{"formula": "a-InGaZnO4 (cooling rate 3 K/ps)", "case": "In atom (bonded to 4 O at 2.03 to 2.18 Å), defect-free quenched configuration #5", "xc": "LAK on r²SCAN geometries", "remark": "such values missed their lab check, which had only other elements; a learned potential made the glass", "¹¹⁵In quadrupole coupling C_Q (eQV_zz/h) [MHz]": -270}
{"formula": "amorphous multicomponent oxide with In, Ga and Zn cations in a mole ratio of 1:2:1", "case": "In atom (neighbours O at 2.02, 2.05, 2.23, 2.29, 2.33 and 2.60 Å; nearest metal Ga at 3.24 Å; 2.66 Å from the defect) at interstitial H (charge +1; as a hydroxyl; nearest metals Ga at 2.5 Å, In at 2.7 Å, Zn at 2.7 Å, In at 2.9 Å and Ga at 2.9 Å)", "xc": "LAK on r²SCAN geometries", "remark": "such values missed their lab check, which had only other elements; a learned potential made the glass", "¹¹⁵In quadrupole coupling C_Q (eQV_zz/h) [MHz]": -401, "quadrupolar asymmetry": 0.29}